Simulation summary

PBE+D3(BJ) run on WNbS4 [P-6m2], -1% biaxial strain in the (0001) plane finished: lattice strain perpendicular to the (0001) planes = 0.198 %
DFT-PBE run on calcite-type scandium borate [R-3c], +1.2% biaxial strain in the (0001) plane finished: lattice strain perpendicular to the (0001) planes = -1.216 %
rev-vdW-DF2 run on WMoSeSTe2 [P3m1], +3% biaxial strain in the (0001) plane finished: lattice strain perpendicular to the (0001) planes = -1.469 %
DFT-PBE run on IrAl5Cu [P-6m2], +1.5% biaxial strain in the (0001) plane finished: lattice strain perpendicular to the (0001) planes = -1.381 %